Compound & Symmetry & Method & Result \\
\hline
ZrTi3O8 & Pm & LDA & mean distance from Ti to its 5 nearest neighbours 1.885 Å \\
HfTi$_{2}$VO$_{8}$ & #8 & r²SCAN & mean distance from Ti to its 5 nearest neighbours 1.947 Å; mean distance from Hf to its 5 nearest neighbours 2.027 Å \\